DFT results

| Formula | Symmetry | System | Method | Remark | Result | experiment |
|---|---|---|---|---|---|---|
| Sc2Zr2O7 | C2/m | - | DFT-HSE06 | - | lattice constant a 6.676 Å; lattice constant b 8.996 Å; lattice constant c 5.481 Å; density 3.946 g/cm³; mean distance to the nearest neighbour 1.985 Å; β of the conventional cell 100.7 ° | - |
| Ta7Mo | P2/m | - | DFT-HSE06 | - | density of states within about 0.4 eV of the Fermi level 0.919 states/eV per atom | - |
| (010)-oriented BiMnSe₃ surface | P2₁/m, no. 11 | 5.5 Å film | DFT-HSE06 | - | calculated band gap 0.00 eV | - |
| MgZn₃La₄Sn₄ | C2/m, no. 12 | - | DFT-r2SCAN | - | transverse speed of sound in a polycrystal 2.269 km/s; elastic Debye temperature 249.8 K | - |
| LaCu2 | - | (110) film, about 13 Å thick | DFT-HSE06 | - | work function 3.06 eV | - |
| TiV₄Mo₃ | P4/mmm, no. 123 | - | DFT-HSE06 | - | density of states within about 0.4 eV of the Fermi level 0.967 states/eV per atom | - |
| NaBe₄As₃ | P4/mmm, no. 123 | neutral hydrogen at an interstitial site, 64-atom cell | DD-r2SCANH | - | calculated widest gap near the Fermi level 1.051 eV; calculated gap between filled and empty levels 1.051 eV; net spin moment of the cell 1 μB | - |
| HfFe₄Ni | F4̄3m, no. 216 | - | PET-OMat-S (machine-learned potential) | - | energy of formation -0.13 eV per atom | - |
| (112̄0)-oriented Y₄Ag₂InGa surface | R3̄m, no. 166 | 12.8 Å film | HSE12 | - | density of states within about 0.2 eV of the Fermi level 0.437 states/eV per atom | - |
| CsCrSe₂ | R3̄m, no. 166 | - | DFT-HSE06 | doubtful: it includes the strain energy of another functional's geometry | energy of formation -1.03 eV per atom | - |
| Ga3Al2As2Sb3 | I-4m2 | - | MACE-MPA-0 (machine-learned potential) | - | elastic constant C44 38.34 GPa; Poisson's ratio (Hill average) 0.282; Vickers hardness (empirical estimate) 4.170 GPa; longitudinal speed of sound in a polycrystal 4.370 km/s; transverse speed of sound in a polycrystal 2.410 km/s; elastic Debye temperature 265.9 K | - |
| La₂Sn₂O₇ pyrochlore | - | strontium atom occupying a lanthanum lattice site, 1 in 8 | HISS | - | calculated widest gap near the Fermi level 5.266 eV; calculated gap between filled and empty levels 0.000 eV; largest spin moment on one atom 0.120 μB | undoped La2Sn2O7 (cubic, Fd-3m): optical gap 3.93 eV (hydrothermal powder, 13 nm crystallites, from absorption edge, UV-vis diffuse reflectance) |